| formula | system | method | remark | C_Q(¹⁷O) [MHz] | quadrupolar asymmetry |
|---|---|---|---|---|---|
| amorphous InGaZnO$_4$ quenched at 270 K/ps | O atom (bonded to 3 In and 1 Ga at 1.89 to 2.35 Å), defect-free, quenched sample 1 | DFT (r2SCAN) | such values missed their lab check; a learned potential made the glass | 1.94 | 0.54 |